With HISS, we obtain for missing O atom near the interface of amorphous SiO₂ with amorphous InGaZnO₄, atomistic model 2 (interface 2, depth 3.4 Å into a-InGaZnO₄, CN(Ga) = 1, CN(In) = 1, CN(Zn) = 1) (remark: one site in one model; shallow levels aren't counted; includes a wider rearrangement of the stack; a lower structure may be missing) a stable charge with the Fermi level at the VBM of amorphous InGaZnO4 of 2 e and a stable charge with the Fermi level at the CBM of amorphous InGaZnO4 of 0.00 e. With TASK, we obtain for O vacancy in the vicinity of the a-InGaZnO₄/a-Al₂O₃ interface (interface 2, depth 6.6 Å into a-InGaZnO₄, CN(Ga) = 2, CN(In) = 1, CN(Zn) = 1) (remark: one site in one model; shallow levels aren't counted; includes a wider rearrangement of the stack; a lower structure may be missing) a stable charge with the Fermi level at the VBM of amorphous InGaZnO4 of 2 e and a stable charge with the Fermi level at the CBM of amorphous InGaZnO4 of 0.00 e.